DFT results

When vacant O site near the boundary between non-crystalline HfO<sub>2</sub> and non-crystalline SiO<sub>2</sub> (5.5 Å into the amorphous HfO2 from interface 1, total charge +2, reaction: H in the O vacancy + H on a nearby anion → the vacancy + H2) is calculated with HSE06 (remark: one path at one site in one model; the products have a lower arrangement; not checked against measurements), the backward barrier is 0.32 eV and the ΔE = E<sub>final</sub> − E<sub>initial</sub> is 0.74 eV. We ran optB88-vdW//r²SCAN+rVV10 on the reaction SiMe2(NMe2)2 → C6H17N2Si* + H* (by C-H scission; SiMe2(NMe2)2 = bis(dimethylamino)dimethylsilane) on bare Mo(110) (1.12 nm² cell) (remark: not checked against measurements) and found that its reaction energy to the adsorbed products relative to the separated reactants (annealed surface) is -2.37 eV. We ran r²SCAN+rVV10 on the reaction Mg* + 2 F* + pyridine(g) → Mg vacancy + MgF2(py)(g) (py = pyridine) at a top Mg atom (originally bonded to 5 F) on MgF<sub>2</sub> (110) surface (cell area 1.58 nm²) (remark: not checked against measurements) and found that its overall energy of reaction per atom etched is 4.71 eV. We ran r²SCAN+SOC on L10 IrTi (r2SCAN lattice parameters and atomic positions) (remark: the lattice has imaginary phonons at 295 K in one or more functionals) and found that its Fermi velocity averaged over the Fermi surface is 5.17 ×10⁵ m/s. When Dy-doped monoclinic Hf<sub>0.5</sub>Zr<sub>0.5</sub>O<sub>2</sub> (P21/c) with Dy on 6.25% of cation sites and charge-compensating vacancies on 1.56% of O sites (zero external stress, random alloy modelled by one Hf<sub>15</sub>Zr<sub>15</sub>Dy<sub>2</sub>O<sub>63</sub> SQS) is calculated with PBEsol (remark: not checked against measurements; 4f levels left out), the computed energy gap (counting any defect levels) is 3.70 eV. When the Co(CH<sub>2</sub>CHCH<sub>2</sub>)* ⟶ Co* + CH<sub>2</sub>CHCH<sub>2</sub>* dissociation on the Si-terminated (111) facet of CoSi<sub>2</sub> is calculated with RPBE//rev-vdW-DF2 (remark: this method puts whole depositions too far uphill), the ΔE<sub>r</sub> (each adsorbed species calculated separately) is 0.67 eV. We ran r²SCAN+rVV10 on the reaction Ru(tmm)(CO)3 → Ru(tmm)(CO)2* + CO (Ru(tmm)(CO)3 = tricarbonyl(trimethylenemethane)ruthenium) at a full inhibitor layer of butanethiol (bound by BuSH + OH* → C4H9S* + H2O; 3.0 per nm²) on hydroxylated ZrO<sub>2</sub>(-111) in the monoclinic phase, with 4.5 bridging OH/nm² (supercell area of 1.33 nm²) (remark: not checked against measurements; an unconfirmed saddle) and found that its transition-state energy referenced to the reactants at infinite separation is 1.08 eV, its activation energy from the adsorbed state is 1.91 eV and its TS energy on the inhibited surface relative to that on the uninhibited surface, each at its best site is 0.38 eV. We ran LAK with a full core hole on r²SCAN geometries on an O atom (neighbours Ga at 1.83 Å (which has 4 O), Zn at 1.98 Å (4 O), In at 2.14 Å (5 O)) in amorphous indium gallium zinc oxide with an atomic ratio of In:Ga:Zn = 1:1:4 (defect-free quenched configuration #3, spectral broadening 1 eV, measured ZnO peak used as the energy calibration standard) (remark: such values missed their lab check; a learned potential made the glass) and found that its 5th peak energy in O K-XANES (of 5 peaks) is 544.8 eV. We ran HSE06-D3(BJ)//r²SCAN+rVV10 on the etch step (*N)2Si(OH)2 + H2O(g) → (*N)Si(OH)3 + *NH (H2O breaking the Si-N back bond; once the site has reacted with 1 H2O) on Si<sub>3</sub>N<sub>4</sub> (amorphous, surface NH<sub>2</sub>: 4.3 nm⁻², surface NH: 4.3 nm⁻²) (at the Si atom initially bonded to two O (1.63, 1.66 Å) and two N (1.75, 1.79 Å), 1.75 Å bond cleaved, 1.16 nm² surface cell) (remark: one patch of a glass that a learned potential made; one site of one small amorphous model; the surface is metastable, as it has a lower form) and found that its computed electronic band gap of the thin slab prior to the step, with surface states included is 4.63 eV, its energy of the highest occupied state of the initial slab, referenced to vacuum is -5.60 eV, its energy of the lowest unoccupied state of the initial slab, referenced to vacuum is -0.97 eV and its computed band gap of the thin slab at the transition state, including surface states is 4.67 eV. When a freestanding 1.05-nm-thick (110)-oriented thin film of RuAl (ruthenium monoaluminide) (space group Pm-3m) (5 monolayers, 300 K, transport along [001]) is calculated with RPBE on rescaled r²SCAN geometries (remark: not checked against measurements; functionals differ widely on its moments), the width-normalised Sharvin conductance G<sub>Sh</sub>/W is 15.4 G₀/nm, the ballistic conductance per unit area is 1.12 ×10¹⁵ S/m², the ratio of ballistic conductance per cross-sectional area to that of the bulk is 0.901 and the conductivity ratio σ/σ<sub>bulk</sub> assuming equal, constant relaxation times is 0.655. We ran rev-vdW-DF2//r²SCAN+rVV10 on the reaction SiH(NMe2)3 → Si(NMe2)3* + H* (SiH(NMe2)3 = tris(dimethylamino)silane) at a full inhibitor layer of aniline (bound by aniline → C6H6N* + ½ H2; 1.9 per nm²) on pristine Ru(0001) (supercell area of 1.57 nm²) (remark: not checked against measurements) and found that its ΔE, separated reactants → adsorbed products is -0.77 eV. When GaLiMg<sub>2</sub> (space group Fm-3m) (r2SCAN lattice parameters and atomic positions) is calculated with PBEsol, the ballistic-limit conductance per cross-sectional area, current crossing the (001) plane is 0.392 ×10¹⁵ S/m², the ballistic-limit conductance per cross-sectional area, current crossing the (110) plane is 0.393 ×10¹⁵ S/m² and the ballistic-limit conductance per cross-sectional area, current crossing the (111) plane is 0.389 ×10¹⁵ S/m². We ran ωB97X-D3(BJ) on the reactant complex of the gas-phase reaction Al(CH3CH(CH3)O)(CH3)2 + cyclo[OSiH2OSiH2OSiH2OSiH2] → Al(OSiH2OSiH2OSiH2OSiH2CH3)(CH3CH(CH3)O)(CH3) (singlet; second reactant: a molecular model of a siloxane ring of four Si; surface modeled: silica) and found that its r(Si–C) for the bond made in the reaction is 3.92 angstrom and its Mayer bond order for the silicon–carbon bond established in the course of the reaction is 0.00. We ran HSE06 on an interstitial boron atom in diamond cubic elemental silicon (charge 0, spin 1/2, about Cs symmetry, nucleus: Si with 4 Si at 2.34 to 2.35 Å, 3.48 Å from the atom with the most spin, mean of 2 alike) (remark: this charge is never the stable one) and found that its local spin population from Voronoi analysis is 0.034 electrons, its atomic s spin population ρ<sub>s</sub> (PAW sphere) is 0.003 electrons, its integrated p spin density inside the atomic PAW sphere is 0.008 electrons and its N<sub>d</sub>↑ − N<sub>d</sub>↓ in the atom's PAW sphere is 0.002 electrons. When gaseous Te(iPr)Cl (name: chloro(isopropyl)tellurium) is calculated with ωB97M-V//ωB97X-D3(BJ), the Te 5p contribution to the orbital occupied by the extra electron at the optimized anion geometry is 69 %, the Cl 3p contribution to the orbital occupied by the extra electron at the optimized anion geometry is 25 % and the root-mean-square (RMS) radius of the orbital occupied by the extra electron in the geometry-optimized anion is 2.1 angstrom. We ran LDA on baddeleyite-type (P21/c) ZrO<sub>2</sub> with 6.25% Mo substitution and 3.12% charge-compensating vacancies, both as a share of cation sites (zero external stress, random alloy modelled by one Zr<sub>29</sub>Mo<sub>2</sub>O<sub>64</sub> SQS) (remark: not checked against measurements) and found that its one third of the trace of the optical dielectric tensor is 5.52. We ran DD-PBE0 on HSE06 geometries on substitutional silver on the zinc site in wurtzite zinc(II) oxide (charge 0, spin 1/2, about C3v symmetry, nucleus: Ag with 4 O at 2.08 to 2.21 Å, part of the defect and with the most spin) and found that its local spin population from Voronoi analysis is 0.450 electrons. We ran HSE06 on r²SCAN geometries on In<sub>2</sub>O<sub>3</sub>:Ge (Ia-3, 6.25% of In sites, [Ge] = 1.9×10²¹ cm⁻³) (periodically repeated neutral dopants, site with 6 O neighbors and point symmetry -3, r2SCAN lattice constants of the pristine host, no SOC) (remark: not checked against measurements; another form is close in energy, and other methods may prefer it) and found that its doping-induced valence band edge shift (aligned at the host cores) is -0.038 eV, its unfolded spectral weight of the valence band maximum is 89 %, its VBM weight on Ge is 0.2 %, its energy shift of the bottom of the conduction band on doping, with the cores of the host atoms lined up is -0.356 eV, its unfolded spectral weight of the conduction band minimum is 96 % and its atom-projected weight of Ge at the conduction band edge E<sub>C</sub> is 4.4 %. When the reaction [C4H11O3P]* + Mo(CO)6 → [C4H11O3P]Mo(CO)5* + CO at a full inhibitor layer of butylphosphonic acid (bound by BuPO3H2 → PC4H10O3* + ½ H2; 5.4 per nm²) on pristine W(110) (surface cell area 1.48 nm², p = 10 Pa) is calculated with transition-state theory on r²SCAN+rVV10 (remark: not checked against measurements; from a constrained structure, not a true saddle; the final products' energy is unknown; with estimated vibrations), the log10 of the site-normalised net rate (s⁻¹) at 150 °C, parallel reactions not considered is -60.5, the log10 of the site-normalised net rate (s⁻¹) at 250 °C, parallel reactions not considered is -49.4 and the log10 of the site-normalised net rate (s⁻¹) at 350 °C, parallel reactions not considered is -41.9. When a Ga atom (bonded to 4 O at 1.79 to 1.95 Å) in amorphous InGaZnO<sub>4</sub> (a-InGaZnO<sub>4</sub>) (non-defective cell, melt-quench realization 1) is calculated with r2SCAN (remark: such values missed their lab check; a learned potential made the glass), the C_Q(⁷¹Ga) is 22.1 MHz and the EFG asymmetry parameter η is 0.87. We ran CCSD(T)//ωB97X-D3(BJ) on the gas-phase ion-pair dissociation e⁻ + NF<sub>2</sub>Cl → NF<sub>2</sub>⁺ + Cl⁻ + e⁻ (remark: not checked against measurements) and found that its thermodynamic threshold energy at 0 K is 9.52 eV. We ran ωB97X-D3(BJ) on the gas-phase reaction CH3CH2OH + cyclo[OSiH2OSiH2OSiH2] → CH3CH2OSiH2OSiH2OSiH2OH (second reactant: a molecular model of a siloxane ring of three Si; surface modeled: silica) and found that its reaction entropy ΔS<sub>r</sub> (298 K, 1 bar) is -142.4 J/(mol K) and its zero-point energy difference (products minus reactants) is 4.2 kJ/mol. When Cu_i in amorphous HfO<sub>2</sub> (Fermi energy at midgap) is calculated with r2SCAN (remark: not checked against measurements; a learned potential made the glass), the most stable charge state is 1 e. We ran HSE06 ΔSCF on r²SCAN geometries on substitutional boron on the silicon site adjacent to a nitrogen vacancy in sinoite (disilicon dinitride oxide) (charge 0, atom: N with 1 B at 1.46 Å and 2 Si at 1.74 Å, 1.5 Å from the defect) (remark: such values missed their lab check) and found that its change in nitrogen 1s binding energy from its perfect-crystal value is 0.26 eV.